SiO2 on Si0.75Ge0.25(110) strained to Si, Si dangling bond (backed by three Si, a centre of the Pb family) near the interface, 0.7 Å into the Si0.75Ge0.25 from interface 2, total charge 0, reaction: Si-H → bare Si + H in a nearby bond / r²SCAN (remark: one path at one site in one model; only H's modes are counted; the same calculation in HSE06 missed its lab check) / zero-point correction to the forward barrier (with hydrogen) -0.068 eV / zero-point correction to the forward barrier (with deuterium) -0.048 eV / zero-point correction to the reverse barrier (with hydrogen) -0.055 eV / zero-point correction to the reverse barrier (with deuterium) -0.039 eV / zero-point correction to the reaction energy (with hydrogen) -0.013 eV / zero-point correction to the reaction energy (with deuterium) -0.009 eV
•C≡Si_3 centre near the polar-face 4H-SiC/SiO<sub>2</sub> interface, 0.8 Å into the 4H-SiC from interface 2, the C face, (000-1), of 4H-SiC against SiO2, total charge 0, reaction: C• + H2O → C-OH + H / r²SCAN (remark: one path at one site in one model; only H's modes are counted; not checked against measurements) / zero-point correction to the forward barrier (with hydrogen) -0.245 eV / zero-point correction to the forward barrier (with deuterium) -0.173 eV / zero-point correction to the reverse barrier (with hydrogen) 0.028 eV / zero-point correction to the reverse barrier (with deuterium) 0.020 eV / zero-point correction to the reaction energy (with hydrogen) -0.273 eV / zero-point correction to the reaction energy (with deuterium) -0.193 eV
Si DB backed by three N atoms near the interface of Si<sub>3</sub>N<sub>4</sub> with the polar faces of GaN, 5.1 Å into the amorphous Si3N4 from interface 2, the N face, (000-1), of GaN against Si3N4, total charge 0, reaction: Si• + H2 → Si-H + H / r²SCAN (remark: one path at one site in one model; only H's modes are counted; not checked against measurements) / zero-point correction to the forward barrier (with hydrogen) -0.135 eV / zero-point correction to the forward barrier (with deuterium) -0.096 eV / zero-point correction to the reverse barrier (with hydrogen) -0.051 eV / zero-point correction to the reverse barrier (with deuterium) -0.036 eV / zero-point correction to the reaction energy (with hydrogen) -0.084 eV / zero-point correction to the reaction energy (with deuterium) -0.059 eV
ordinary oxygen site in the vicinity of the interface of amorphous Al<sub>2</sub>O<sub>3</sub> on amorphous In<sub>3</sub>GaZn<sub>2</sub>O<sub>8</sub>, 2.0 Å into the amorphous Al2O3 from interface 1, total charge +1, reaction: O-H → H on another O, sought towards the channel's middle / r²SCAN (remark: one path at one site in one model; only H's modes are counted; not checked against measurements) / zero-point correction to the forward barrier (with hydrogen) -0.125 eV / zero-point correction to the forward barrier (with deuterium) -0.088 eV / zero-point correction to the reverse barrier (with hydrogen) -0.131 eV / zero-point correction to the reverse barrier (with deuterium) -0.093 eV / zero-point correction to the reaction energy (with hydrogen) 0.006 eV / zero-point correction to the reaction energy (with deuterium) 0.004 eV
Si dangling bond (backed by two Si and one O) near the interface of SiO2 on Si(001) (model 3), 0.7 Å into the Si from interface 2, total charge 0, reaction: Si-H → bare Si + H in a nearby bond / r²SCAN (remark: one path at one site in one model; only H's modes are counted; the same calculation in HSE06 missed its lab check) / zero-point correction to the forward barrier (with hydrogen) -0.071 eV / zero-point correction to the forward barrier (with deuterium) -0.050 eV / zero-point correction to the reverse barrier (with hydrogen) -0.044 eV / zero-point correction to the reverse barrier (with deuterium) -0.031 eV / zero-point correction to the reaction energy (with hydrogen) -0.027 eV / zero-point correction to the reaction energy (with deuterium) -0.019 eV
dangling bond on a Si atom back-bonded to two Si atoms and one O atom near the HfO<sub>2</sub>/SiO<sub>2</sub>/Si(001) interface (model 2), 0.5 Å into the Si from interface 1, the upper (001) face of Si against SiO2, total charge 0, reaction: Si• + H2 → Si-H + H / r²SCAN (remark: one path at one site in one model; the released atom ends up bonded, not free; only H's modes are counted; the same calculation in HSE06 missed its lab check) / zero-point correction to the forward barrier (with hydrogen) -0.072 eV / zero-point correction to the forward barrier (with deuterium) -0.051 eV / zero-point correction to the reverse barrier (with hydrogen) -0.184 eV / zero-point correction to the reverse barrier (with deuterium) -0.130 eV / zero-point correction to the reaction energy (with hydrogen) 0.112 eV / zero-point correction to the reaction energy (with deuterium) 0.079 eV
near-interface As dangling bond backed by Al, Ga and In (one each) in an Al<sub>2</sub>O<sub>3</sub> on As-terminated In<sub>0.5</sub>Ga<sub>0.5</sub>As(001) stack, 1.0 Å into the In0.5Ga0.5As from interface 2, the lower As-terminated (001) face of In0.5Ga0.5As against Al2O3, total charge 0, reaction: As-H + HF → As-F + H2 / r²SCAN (remark: one path at one site in one model; an end point may not be fully relaxed; more than one step, with one saddle converged; the path dips below its start; only H's modes are counted, with one too many at the saddle; not checked against measurements) / zero-point correction to the forward barrier (with hydrogen) -0.055 eV / zero-point correction to the forward barrier (with deuterium) -0.039 eV / zero-point correction to the reverse barrier (with hydrogen) -0.007 eV / zero-point correction to the reverse barrier (with deuterium) -0.005 eV / zero-point correction to the reaction energy (with hydrogen) -0.048 eV / zero-point correction to the reaction energy (with deuterium) -0.034 eV
a Si dangling bond (backed by two Si and one O) near the interface of Al2O3 on Si(001), 0.6 Å into the Si from interface 2, the lower (001) face of Si against Al2O3, total charge +1, reaction: Si-H + H on an anion → bare Si + H2 / r²SCAN (remark: one path at one site in one model; the reactants have a lower arrangement; only H's modes are counted; the same calculation in HSE06 missed its lab check) / zero-point correction to the forward barrier (with hydrogen) -0.112 eV / zero-point correction to the forward barrier (with deuterium) -0.079 eV / zero-point correction to the reverse barrier (with hydrogen) 0.054 eV / zero-point correction to the reverse barrier (with deuterium) 0.038 eV / zero-point correction to the reaction energy (with hydrogen) -0.166 eV / zero-point correction to the reaction energy (with deuterium) -0.117 eV
non-defect O atom near the interface of a-InGaZnO<sub>4</sub> with an a-SiO<sub>2</sub> overlayer (interface model 2), 0.4 Å into the amorphous SiO2 from interface 1, total charge +1, reaction: O-H → H on another O, sought towards the channel's middle / r²SCAN (remark: one path at one site in one model; only H's modes are counted; not checked against measurements) / zero-point correction to the forward barrier (with hydrogen) -0.143 eV / zero-point correction to the forward barrier (with deuterium) -0.101 eV / zero-point correction to the reverse barrier (with hydrogen) -0.144 eV / zero-point correction to the reverse barrier (with deuterium) -0.102 eV / zero-point correction to the reaction energy (with hydrogen) 0.001 eV / zero-point correction to the reaction energy (with deuterium) 0.001 eV
vacant N site near the junction of Si<sub>3</sub>N<sub>4</sub> with the (001) surface of Si, 0.3 Å into the amorphous Si3N4 from interface 1, total charge +2, reaction: H in the N vacancy → the vacancy + H on a nearby anion / r²SCAN (remark: one path at one site in one model; a route with other bond changes is lower; only H's modes are counted; not checked against measurements) / zero-point correction to the forward barrier (with hydrogen) -0.098 eV / zero-point correction to the forward barrier (with deuterium) -0.070 eV / zero-point correction to the reverse barrier (with hydrogen) -0.180 eV / zero-point correction to the reverse barrier (with deuterium) -0.127 eV / zero-point correction to the reaction energy (with hydrogen) 0.082 eV / zero-point correction to the reaction energy (with deuterium) 0.058 eV
near-interfacial V_O in an amorphous Al<sub>2</sub>O<sub>3</sub>/InGa<sub>3</sub>Zn<sub>2</sub>O<sub>8</sub> bilayer, both layers amorphous, 2.3 Å into the amorphous InGa3Zn2O8 from interface 2, total charge +2, reaction: H in the O vacancy + H on a nearby anion → the vacancy + H2 / r²SCAN (remark: one path at one site in one model; the H2 is bound to the site; the end is hardly a minimum; more than one step, with one saddle converged; the reactants have a lower arrangement; only H's modes are counted, with one too many at the saddle; not checked against measurements) / zero-point correction to the forward barrier (with hydrogen) -0.096 eV / zero-point correction to the forward barrier (with deuterium) -0.068 eV / zero-point correction to the reverse barrier (with hydrogen) -0.002 eV / zero-point correction to the reverse barrier (with deuterium) -0.001 eV / zero-point correction to the reaction energy (with hydrogen) -0.094 eV / zero-point correction to the reaction energy (with deuterium) -0.067 eV
ordinary oxygen site in the vicinity of the interface of amorphous HfO<sub>2</sub> on amorphous InGaZn<sub>4</sub>O<sub>7</sub>, 5.4 Å into the amorphous HfO2 from interface 1, total charge +1, reaction: O-H → H on another O, sought towards the channel's middle / r²SCAN (remark: one path at one site in one model; the start is hardly a minimum; only H's modes are counted, with one too many at the saddle; not checked against measurements) / zero-point correction to the forward barrier (with hydrogen) -0.081 eV / zero-point correction to the forward barrier (with deuterium) -0.058 eV / zero-point correction to the reverse barrier (with hydrogen) -0.110 eV / zero-point correction to the reverse barrier (with deuterium) -0.078 eV / zero-point correction to the reaction energy (with hydrogen) 0.028 eV / zero-point correction to the reaction energy (with deuterium) 0.020 eV
oxygen vacancy (V_O) in the vicinity of the Al<sub>2</sub>O<sub>3</sub>/GaN(0001) interface, 1.1 Å into the amorphous Al2O3 from interface 2, the N face, (000-1), of GaN against Al2O3, total charge +1, reaction: H in the O vacancy → the vacancy + H on a nearby anion / r²SCAN (remark: one path at one site in one model; only H's modes are counted; not checked against measurements) / zero-point correction to the forward barrier (with hydrogen) -0.080 eV / zero-point correction to the forward barrier (with deuterium) -0.057 eV / zero-point correction to the reverse barrier (with hydrogen) -0.173 eV / zero-point correction to the reverse barrier (with deuterium) -0.123 eV / zero-point correction to the reaction energy (with hydrogen) 0.093 eV / zero-point correction to the reaction energy (with deuterium) 0.066 eV
normal Si-Si bond near the interface between Si(001) and Si<sub>4</sub>O<sub>5</sub>N<sub>2</sub>, 1.0 Å into the Si from interface 1, total charge 0, reaction: among the atoms of Si-Si + HCl, a step that breaks Si-Si and Cl-H and forms Si-H, Si-Cl and Si-H / r²SCAN (remark: one path at one site in one model; a more direct path may be much lower; only H's modes are counted; not checked against measurements) / zero-point correction to the forward barrier (with hydrogen) -0.094 eV / zero-point correction to the forward barrier (with deuterium) -0.066 eV / zero-point correction to the reverse barrier (with hydrogen) -0.077 eV / zero-point correction to the reverse barrier (with deuterium) -0.054 eV / zero-point correction to the reaction energy (with hydrogen) -0.017 eV / zero-point correction to the reaction energy (with deuterium) -0.012 eV